Crystal & Case & Method & Remark & Reaction enthalpy at 298 K [eV] \\
\hline
the reaction RhH(PF3)4(g) + 9/2 O3(g) → Rh(s) + 4 POF3(g) + 9/2 O2(g) + 1/2 H2O(g) & - & CCSD(T) with measured sublimation enthalpies & - & -18.58 \\
reaction Mo((CH3)3CN)2Cl2(g) + 3/5 N2O(g) → Mo(s) + 8/5 CH3C(CH3)NH(g) + 8/5 CH3CN(g) + 3/10 O2(g) + 2 HCl(g) & - & CCSD(T) with measured sublimation enthalpies & - & 2.49 \\
reaction Ir(acac)3(g) + 3/2 Si2H6(g) → Ir(s) + 3 SiH3OC(CH3)(CHC(CH3)(O))(g) & acac: acetylacetonate & ωB97M(2) with measured sublimation enthalpies & the same calculation in ωB97M-V missed its lab check & -1.46 \\
reaction Ru(dmbd)(CO)3(g) + 5/4 CH3OH(g) → Ru(s) + 5/4 dmbd(g) + 3/2 CO2(g) + 5/4 HCHO(g) & dmbd: 2,3-dimethylbutadiene & CCSD(T) with measured sublimation enthalpies & - & 0.61 \\
the reaction Ni(PF3)4(g) + 2 SiH4(g) → NiSi2(s) + 4 PF3(g) + 4 H2(g) & - & CCSD(T) with measured sublimation enthalpies and rev-vdW-DF2's formation energy of the solid & - & 0.24 \\
reaction RuH2(PF3)4(g) + 18 Al(CH3CH(CH2)CH3)3(g) → RuAl6(s) + 12 Al(CH3CH(CH2)CH3)2F(g) + 8 CH3CH(CH3)CH3(g) + 22 CH3C(CH2)CH3(g) + 2 H2(g) + 4 PH3(g) & - & ωB97M-V with measured sublimation enthalpies and rev-vdW-DF2's formation energy of the solid & this method missed its lab check & -0.78 \\